{"formula": "TiSn3S2Se6", "sg": "P3m1", "xc": "PBE+D3(BJ)", "crystal density [g cm⁻³]": 5.486, "average nearest-neighbour interatomic distance [angstrom]": 2.639, "cell length a [angstrom]": 3.728, "c [angstrom]": 23.69, "average distance from the Ti site to its 6 nearest neighbors [angstrom]": 2.547}
{"formula": "TaW2MoSe8", "sg": "Pmm2", "case": "(010) in-plane biaxial strain of -1%", "xc": "PBE+D3(BJ)", "DOS within ~0.4 eV of EF [states/eV per atom]": 0.266, "strain energy [meV atom⁻¹]": 3.007, "mean biaxial stress (tension positive) [GPa]": -2.335}
{"formula": "ordered Hf0.25Zr0.75Si0.75Ge0.25", "sg": "Pm", "xc": "PBE", "crystal density [g cm⁻³]": 7.061, "average nearest-neighbour interatomic distance [angstrom]": 2.627, "cell length a [angstrom]": 5.330, "b-axis length [angstrom]": 3.827, "c [angstrom]": 7.022, "conventional unit cell angle β [°]": 90.03}
{"formula": "Cs2SnBrI5", "sg": "I4mm", "xc": "PBEsol", "cell volume per atom [Å³/atom]": 41.8}